Calculated properties

the perovskite compound LaYO3 (stress-free Pnma structure, pseudocubic axes a ≤ b ≤ c, single domain, 0 K, constant strain) was studied in r2SCAN+rVV10 with PBEsol's Born charges and ε∞ (remark: not checked against measurements), where its permittivity between fields of ±1 MV/cm (along c) equals 55.0, its polarization induced by 1 MV/cm (along c) equals 4.78 μC/cm² and its energy density stored at 1 MV/cm (along c) equals 2.39 J/cm³.
Within DFT (PBEsol), rutile TiO2 ((110) film strained 50% of the way to the lattice of SnO2, space group Ima2, the ideal rutile cell's axes a ≤ b, single domain at 0 K and fixed strain) (remark: the same calculation in r2SCAN+rVV10 missed its lab check; the cell is polar, so this may be a frozen ferroelectric's response; its symmetry isn't settled; undoped rutile TiO2 comes out much too soft) is found to have a permittivity between fields of ±1 MV/cm (normal to the film) of 59.0, a polarization induced by 1 MV/cm (normal to the film) of 5.14 μC/cm² and an energy density stored at 1 MV/cm (normal to the film) of 2.58 J/cm³.
Within DFT (PBEsol), perovskite SrTiO3 with 1 Ba for Sr in 4 formula units ((001) film clamped to the lattice of SrVO3, space group Cmm2, pseudocubic axes a ≤ b, single domain at 0 K and fixed strain) (remark: the same calculation in r2SCAN+rVV10 missed its lab check; for one orientation of the dopants; the cell is polar, so this may be a frozen ferroelectric's response; omits the quantum motion that keeps real SrTiO3 non-polar) is found to have a permittivity between fields of ±1 MV/cm (normal to the film) of 39.4, a polarization induced by 1 MV/cm (normal to the film, in the stiffer sense) of 3.35 μC/cm² and an energy density stored at 1 MV/cm (normal to the film, in the stiffer sense) of 1.67 J/cm³.
Within r2SCAN+rVV10 with PBEsol's Born charges and ε∞, rutile-type TiO2 with 2 substitutional Al on the Ti sublattice and 1 vacancy on the O sublattice per 16-formula-unit cell ((101) layer lattice-matched by strain to SnO2, lowest in energy of the arrangements tried, space group P1, parent rutile cell axes, single domain under constant strain at 0 K) (remark: this method missed its lab check; the rutile cell can't hold a distortion that may lower it; for one orientation of the dopants; undoped rutile TiO2 comes out much too soft) is found to have a permittivity between fields of ±1 MV/cm (normal to the film) of 83.9, a polarization induced by 1 MV/cm (normal to the film, in the stiffer sense) of 6.96 μC/cm² and an energy density stored at 1 MV/cm (normal to the film, in the stiffer sense) of 3.44 J/cm³.
(Al + Ta)-doped rutile TiO2 (8-f.u. cell, Ti sites substituted with 1 Al and 1 Ta) (lowest-energy arrangement identified, coherent (110) epitaxial film on RuO2, Cm, a ≤ b in the ideal rutile setting, single-domain constant-strain response at 0 K) was studied in DFT (PBEsol) (remark: the same calculation in r2SCAN+rVV10 missed its lab check; for one orientation of the dopants; the field probably drives it into or near another form; the cell is polar, so this may be a frozen ferroelectric's response; undoped rutile TiO2 comes out much too soft), where its permittivity between fields of ±1 MV/cm (normal to the film) equals 191, its polarization induced by 1 MV/cm (normal to the film, in the stiffer sense) equals 7.40 μC/cm² and its energy density stored at 1 MV/cm (normal to the film, in the stiffer sense) equals 3.68 J/cm³.
the perovskite compound SrTiO3 ((111) film clamped to the lattice of BaSnO3, space group Cc, pseudocubic axes a ≤ b ≤ c, single domain at 0 K and fixed strain) was studied in DFT (PBEsol) (remark: the same calculation in r2SCAN+rVV10 missed its lab check; the cell is polar, so this may be a frozen ferroelectric's response; omits the quantum motion that keeps real SrTiO3 non-polar), where its permittivity between fields of ±1 MV/cm (normal to the film) equals 33.0, its polarization induced by 1 MV/cm (normal to the film, in the stiffer sense) equals 2.82 μC/cm² and its energy density stored at 1 MV/cm (normal to the film, in the stiffer sense) equals 1.41 J/cm³.
rutile-type TiO2 with 1 substitutional Mg on the Ti sublattice and 1 vacancy on the O sublattice per 8-formula-unit cell (lowest-energy ordering found, stress-free Cm structure, ideal rutile setting with a ≤ b, clamped single-domain response at 0 K) was studied in r2SCAN+rVV10 with PBEsol's Born charges and ε∞ (remark: this method missed its lab check; undoped rutile TiO2 comes out much too soft), where its permittivity between fields of ±1 MV/cm (along c) equals 93.3, its polarization induced by 1 MV/cm (along c, in the stiffer sense) equals 7.92 μC/cm², its energy density stored at 1 MV/cm (along c, in the stiffer sense) equals 3.80 J/cm³, its polarization induced by 1 MV/cm (along c, in the softer sense) equals 8.43 μC/cm² and its energy density stored at 1 MV/cm (along c, in the softer sense) equals 4.12 J/cm³.
TiO2 anatase ((001)-oriented film under -0.5% biaxial strain, space group I41/amd, axes of the ideal anatase cell with a ≤ b, single domain, 0 K, constant strain) was studied in DFT (PBEsol) (remark: the same calculation in r2SCAN+rVV10 missed its lab check), where its permittivity between fields of ±1 MV/cm (normal to the film) equals 29.7, its polarization induced by 1 MV/cm (normal to the film) equals 2.54 μC/cm² and its energy density stored at 1 MV/cm (normal to the film) equals 1.27 J/cm³.
perovskite BaTiO3 with 2 Ga for Ti and 1 O vacancy in 8 formula units (lowest arrangement found, stress-free, space group P4mm, pseudocubic axes a ≤ b ≤ c, single domain at 0 K and fixed strain) was studied in DFT (PBEsol) (remark: the same calculation in r2SCAN+rVV10 missed its lab check; the cell is polar, so this may be a frozen ferroelectric's response), where its permittivity between fields of ±1 MV/cm (along b) equals 117, its polarization induced by 1 MV/cm (along b) equals 10.23 μC/cm² and its energy density stored at 1 MV/cm (along b) equals 3.54 J/cm³.
Within DFT-LDA, rutile TiO2 with 1 Mg for Ti and 1 O vacancy in 8 formula units (lowest arrangement found, (110) film clamped to the lattice of MoO2, space group P1, the ideal rutile cell's axes a ≤ b, single domain at 0 K and fixed strain) (remark: the same calculation in r2SCAN+rVV10 missed its lab check; for one orientation of the dopants; the cell is polar, so this may be a frozen ferroelectric's response; undoped rutile TiO2 comes out much too soft) is found to have a permittivity between fields of ±1 MV/cm (normal to the film) of 39.7, a polarization induced by 1 MV/cm (normal to the film, in the stiffer sense) of 3.33 μC/cm² and an energy density stored at 1 MV/cm (normal to the film, in the stiffer sense) of 1.63 J/cm³.
Within DFT (PBEsol), rutile-phase TiO2 doped substitutionally with 1 Al in place of Ti and interstitially with 1 H per 8 formula units ((101) layer lattice-matched by strain to IrO2, lowest in energy of the arrangements tried, space group P1, parent rutile cell axes, single domain under constant strain at 0 K) (remark: the same calculation in r2SCAN+rVV10 missed its lab check; for one orientation of the dopants; the cell is polar, so this may be a frozen ferroelectric's response; undoped rutile TiO2 comes out much too soft) is found to have a permittivity between fields of ±1 MV/cm (normal to the film) of 156, a polarization induced by 1 MV/cm (normal to the film, in the stiffer sense) of 11.85 μC/cm² and an energy density stored at 1 MV/cm (normal to the film, in the stiffer sense) of 5.47 J/cm³.
(In, F) co-substituted perovskite SrTiO3 (1 In on Ti sites and 1 F on O sites per 8 formula units) (most stable configuration found, fully relaxed, P1 symmetry, pseudocubic a ≤ b ≤ c, clamped single-domain values at 0 K) was studied in DFT-LDA (remark: the same calculation in r2SCAN+rVV10 missed its lab check; seems to include a switch that may be irreversible; the cell is polar, so this may be a frozen ferroelectric's response; omits the quantum motion that keeps real SrTiO3 non-polar), where its permittivity between fields of ±1 MV/cm (along b) equals 179, its polarization induced by 1 MV/cm (along b, in the stiffer sense) equals 8.44 μC/cm², its energy density stored at 1 MV/cm (along b, in the stiffer sense) equals 3.67 J/cm³, its polarization induced by 1 MV/cm (along b, in the softer sense) equals 23.05 μC/cm² and its energy density stored at 1 MV/cm (along b, in the softer sense) equals 6.31 J/cm³.
the perovskite compound SrSnO3 ((001) thin film at a biaxial misfit strain of +2%, Pnma symmetry, a ≤ b in pseudocubic notation, single-domain state at 0 K, mechanically clamped) was studied in DFT-LDA (remark: not checked against measurements), where its permittivity between fields of ±1 MV/cm (normal to the film) equals 15.9, its polarization induced by 1 MV/cm (normal to the film) equals 1.32 μC/cm² and its energy density stored at 1 MV/cm (normal to the film) equals 0.65 J/cm³.
Within DFT-LDA, rutile TiO2 with 1 Al for Ti and 1 interstitial H in 8 formula units (lowest arrangement found, (001) film at +2% biaxial strain, space group P1, the ideal rutile cell's axes a ≤ b, single domain at 0 K and fixed strain) (remark: the same calculation in r2SCAN+rVV10 missed its lab check; undoped rutile TiO2 comes out much too soft) is found to have a permittivity between fields of ±1 MV/cm (normal to the film) of 140, a polarization induced by 1 MV/cm (normal to the film, in the stiffer sense) of 12.25 μC/cm² and an energy density stored at 1 MV/cm (normal to the film, in the stiffer sense) of 5.80 J/cm³.
a (001) superlattice of rock-salt SrO and BaO (2 and 2 cation planes in turn, stress-free, space group P4/nmm, pseudocubic axes a ≤ b, single domain at 0 K and fixed strain) was studied in DFT-LDA (remark: not checked against measurements), where its permittivity between fields of ±1 MV/cm (normal to the layers) equals 32.2, its polarization induced by 1 MV/cm (normal to the layers) equals 2.77 μC/cm² and its energy density stored at 1 MV/cm (normal to the layers) equals 1.39 J/cm³.
Within r2SCAN+rVV10 with PBEsol's Born charges and ε∞, (Be + Sb)-doped rutile TiO2 (8-f.u. cell, Ti sites substituted with 1 Be and 2 Sb) (lowest in energy of the configurations sampled, zero-stress P1 structure, undistorted rutile axes a ≤ b, monodomain at 0 K with strain held fixed) (remark: this method missed its lab check; the rutile cell is partly reconstructed; the cell is polar, so this may be a frozen ferroelectric's response; undoped rutile TiO2 comes out much too soft) is found to have a permittivity between fields of ±1 MV/cm (along b) of 38.5, a polarization induced by 1 MV/cm (along b, in the stiffer sense) of 3.19 μC/cm², an energy density stored at 1 MV/cm (along b, in the stiffer sense) of 1.57 J/cm³, a polarization induced by 1 MV/cm (along b, in the softer sense) of 3.45 μC/cm² and an energy density stored at 1 MV/cm (along b, in the softer sense) of 1.75 J/cm³.